Calculated properties

[r2SCAN+rVV10] hexagonal Ti₁₀Ge₃As₃ (P6̄2m): cell volume per atom = 15.8 Å3/atom
[r²SCAN] La2N2S (C2/c): E_form = -1.79 eV atom⁻¹
[r²SCAN] tetragonal AgCuHgSnSe₄ (I4̄): elastic shear modulus = 16 GPa, Young's modulus (Y) = 45 GPa
[r2SCAN+rVV10] Tm3NiAl3Si2 (P-62m): elastic shear modulus = 80 GPa, Young's modulus (Y) = 192 GPa
[r2SCAN+rVV10] Ag2BeSnTe4 (I-42m), interstitial Ar (remark: with the framework broken): interstitial argon binding energy = -2.03 eV
[r²SCAN] hexagonal Sc₄SbTe₃ (P6₃/mmc), (101̄2)-oriented surface: surface energy = 0.77 J/m2
[learned potential, on a structure that it relaxed and DFT didn't] Ga2Hf5N3 (R-3m), (0001) surface: E_ads of CO (MLIP energy and geometry, no DFT relaxation) = -2.70 eV
[r2SCAN+rVV10] Na2CN2 (C2/m): depth of the hole polaron level = 1.27 eV, self-trapping energy for holes = 0.50 eV
[r2SCAN+rVV10] tetragonal Sr₃Zr₂O₇ (I4/mmm): calculated band gap = 3.79 eV
[r2SCAN+rVV10] rhombohedral TiNb₃O₆ (R3̄), (31̄2̄1)-oriented surface: surface energy = 1.35 J/m2
[r2SCAN+rVV10] monoclinic Ag₂CdSiTe₂Se₂ (C2): E_form = -0.29 eV atom⁻¹
[r²SCAN] SrRuO4 (I41/a): total magnetic moment per atom = 0.00 μ_B/atom
[r2SCAN+rVV10] monoclinic CuCrAs₂S₆ (C2), (131)-oriented surface (remark: may be polar): surface energy = 0.30 J/m2
[r²SCAN] tetragonal V₃Si (P4₂/n): mass density = 5.62 g/cm^3, signed distance to the hull of all other phases (positive above) = 126 meV atom⁻¹, crystal binding energy relative to isolated atoms = 5.05 eV atom⁻¹, DOS at EF = 0.66 per eV per atom [measured: V3Si (cubic, Pm-3n): density 5.74 g/cm³ (theoretical density)]
[r2SCAN+rVV10] rhombohedral Sr₂Zn₂I (R3̄m) (remark: another defect is cheaper): lowest antisite pair formation energy = 3.61 eV
[r²SCAN] kagome-staircase Ni₃V₂O₈: mass density = 4.93 g/cm^3, signed distance to the hull of all other phases (positive above) = -24 meV atom⁻¹, crystal binding energy relative to isolated atoms = 5.51 eV atom⁻¹ [measured: density 4.86 g/cm³ (powder, X-ray density, X-ray and neutron diffraction)]
[r²SCAN] orthorhombic NaAuSn (Pnma), neutral Na vacancy (V_Na): change in total cell magnetization due to one vacancy = 0.00 Bohr magnetons
[HSEsol] orthorhombic MgTe₂O₅ (Pbcn): calculated direct band gap = 3.29 eV, mass density = 5.28 g/cm^3, signed distance to the hull of all other phases (positive above) = 15 meV atom⁻¹
[r²SCAN] HfWSi (Pnma), (101) surface: surface energy = 2.56 J/m2
[HSE] rhombohedral BaSeF₆ (R3̄m): calculated band gap = 5.44 eV
[a hydrogen-like model (on r2SCAN's band mass)] wurtzite GaN (P63mc), interstitial Ga (remark: a hydrogen-like estimate): DD-RSH-CAM donor ionization energy = 0.03 eV
[r²SCAN] monoclinic Mn₄FeGa (C2/m): elastic shear modulus = 72 GPa, Young's modulus (Y) = 173 GPa
[derived from HSE06, and from the study of self-trapping (r2SCAN, with the carrier's self-interaction removed), with any spin-orbit correction] Sr4Zr3TiO12 (P-1): calculated self-trapped electron level above the VBM (any SOC correction included in the gap) = 3.25 eV
[r²SCAN] monoclinic LiCu₄₇Sn₁₆ (Cm): compression modulus = 121 GPa
[r²SCAN] WGe2 (P6222), (11-21) surface: surface energy = 1.06 J/m2
[r²SCAN] tetragonal PtBe₈Sn₃Si₄As₁₆ (I4̄): total magnetic moment per atom = 0.00 μ_B/atom
[r²SCAN] cubic Sr₂AlWO₆ (Fm3̄m): cell volume per atom = 11.6 Å3/atom
[r²SCAN] tetragonal PrIr₂Sb₂ (P4/nmm), neutral Pr vacancy (V_Pr), Pr-rich: formation enthalpy = 4.11 eV
[r²SCAN] hexagonal La₃CuSiSe₇ (P6₃): total magnetic moment per atom = 0.00 μ_B/atom
[r2SCAN+rVV10] monoclinic NdSeCl (P2₁/c): cell volume per atom = 28.9 Å3/atom
[r²SCAN] CoAl2 (Fd-3m): root mean square Fermi velocity = 3.58 10⁵ m/s, plasma frequency for light polarized along a = 3.56 eV, b-axis plasma frequency = 3.56 eV, Drude plasma frequency for E ∥ c = 3.56 eV
[r²SCAN] tetragonal Eu₄In₂N (I4₁/amd), (001)-oriented surface: surface energy = 0.68 J/m2